First-principles data

- a single Zn adatom on bare NiSi(010), in the setting Pnma, whose b is the shortest axis: r2SCAN+rVV10 (remark: this method missed its lab check on metal adatoms; probably depends on the cell's size; the thin slab distorts; the surface is metastable, as it has a lower form) adsorption energy referenced to the isolated gas-phase atom (negative if bound) -2.071 eV
- isolated slab with 5 metal-atom layers built from bulk ferroelectric Pca21 Hf0.5Zr0.5O2 in the (111) orientation, polarization along c, alternating Hf and Zr planes, 1 × (O²⁻ added at +P, O²⁻ taken off at −P) per 45 Å² cell: LDA on r2SCAN+rVV10 geometries (remark: not checked against measurements) vacuum level of the positively polarized surface relative to the negatively polarized surface 0.25 eV
- β-ZrF4(100) slab with one ZrF4 unit added, ligand transfer F* + Zn(C2H5)2 → C2H5* + ZnF(C2H5), which hands C2H5 to the added Zr atom (originally bonded to 6 F), periodic surface cell, 1.54 nm² in area: RPBE//r2SCAN+rVV10 (remark: not checked against measurements; the product has a lower form) E_rxn, isolated reactants to isolated products 1.48 eV, product desorption energy 0.79 eV
- surface-fluorinated bixbyite In2O3(111) (F coverage: 3.4 atoms/nm²), ligand transfer F* + SiBr4 → Br* + SiFBr3, which hands Br to a top In atom (originally bonded to 3 O and 3 F), periodic surface cell, 1.78 nm² in area: HSE06-D3(BJ)//r2SCAN+rVV10 (remark: not checked against measurements; the reagent may bind far more strongly at the surface's O) pre-reaction adsorption energy, negative for a bound state -1.22 eV
- planar-constrained hexagonal h-Al0.67Sc0.33N with 2.08% of the cations replaced by Ca and 2.08% by Ti, zero stress, one Al30Sc16TiCaN48 special quasirandom structure (SQS): r2SCAN+rVV10 ECN of Al 4.6, average bond distance of Al to its bonded neighbors 1.979 Å, ECN of Sc 4.9, average bond distance of Sc to its bonded neighbors 2.114 Å, ECN of Ca 4.9, average bond distance of Ca to its bonded neighbors 2.255 Å
- gaseous (CH2SiH3)2, name: 1,4-disilabutane: binary-encounter-Bethe (BEB) theory on G0W0 levels//ωB97X-D3(BJ) (remark: not checked against measurements) total electron impact ionisation cross-section at 100 eV 13.9 Å², total electron impact ionisation cross-section at 200 eV 10.5 Å², total electron impact ionisation cross-section at 500 eV 5.90 Å², total electron impact ionisation cross-section at 1000 eV 3.51 Å²
- wurtzite aluminum nitride in P6_3mc, Li_Al-Ga_Al pair, charge 0, spin 1, about Cs symmetry, nucleus: Al with 4 N at 1.86 to 1.89 Å, 1.89 Å from the atom with the most spin, mean of 2 alike: HSE06 (remark: the isotropic part lacks core polarization) isotropic component of the aluminum-27 hyperfine interaction -14.1 MHz, ²⁷Al dipolar hyperfine coupling b (A_∥ = a_iso + 2b) 0.62 MHz
- regular O atom near the interface of amorphous SiO2 on rutile SnO2(101), 0.3 Å into the rutile SnO2 from interface 1, total charge +1, reaction: O-H → H on another O, sought towards the channel's middle: HISS (remark: one path at one site in one model; not checked against measurements) activation energy of the reverse reaction 1.27 eV
- amorphous Ga-Zn oxide (Ga:Zn = 5:1), O atom (bonded to 3 Ga and 1 Zn; 3.19 Å from the defect) at interstitial H (charge -1; as a hydroxyl; nearest metals Zn at 2.5 Å, Ga at 2.5 Å, Zn at 2.6 Å, Ga at 2.8 Å and Ga at 3.0 Å): LAK on r2SCAN geometries (remark: such values missed their lab check; a learned potential made the glass; metals trap two of the electrons) ¹⁷O quadrupole coupling constant (C_Q) -2.56 MHz
- amorphous In-Zn oxide (In:Zn = 1:5), Zn atom (bonded to 4 O; 2.93 Å from the defect) at interstitial H (charge -1; as H on metal; nearest metals Zn at 1.7 Å, Zn at 1.7 Å, Zn at 2.9 Å, Zn at 3.1 Å and Zn at 3.2 Å): r2SCAN (remark: not checked against measurements; a learned potential made the glass; usually not the lowest form at this charge; without the cell's charged background, about 0.2 eV higher per unit of positive charge; with the core hole its sign may differ) ΔE_B(Zn 1s, initial state) with respect to the pristine-film Zn average -0.37 eV, Zn 1s binding energy shift in the initial-state approximation, relative to the same atom without the defect 0.04 eV
- amorphous mixed oxide of indium, gallium and zinc in the atomic proportions 1:3:6, Ga atom (bonded to 4 O; to 5 O without the defect; 3.86 Å from the defect) at an O vacancy (charge +2; the missing O was bonded to 2 Ga and 1 Zn; nearest metals Ga at 1.6 Å, Ga at 2.0 Å, Zn at 2.4 Å, Ga at 3.3 Å and Zn at 3.3 Å): r2SCAN (remark: not checked against measurements; a learned potential made the glass; includes a lasting rearrangement of the glass; without the cell's charged background, about 0.2 eV higher per unit of positive charge; with the core hole its sign may differ) ΔE_B(Ga 1s, initial state) with respect to the pristine-film Ga average 0.33 eV, Ga 1s binding energy shift in the initial-state approximation, relative to the same atom without the defect 0.42 eV
- adsorbate-free Cu(111), O atom (bonded to C and Si, and to Cu of the surface) of intact adsorbed SiPh(OMe)3, θ = 0.67 nm⁻²: r2SCAN ΔSCF on r2SCAN+rVV10 geometries (remark: not checked against measurements) core-level O 1s binding-energy shift (relative to O bonded to C and Si in gaseous SiPh(OMe)3, after adding the adsorbate-free surface's work function) -0.14 eV, initial-state part of the O 1s shift (relative to O bonded to C and Si in gaseous SiPh(OMe)3, after adding the adsorbate-free surface's work function) 2.09 eV, final-state (screening) part of the O 1s shift (relative to O bonded to C and Si in gaseous SiPh(OMe)3, after adding the adsorbate-free surface's work function) -2.23 eV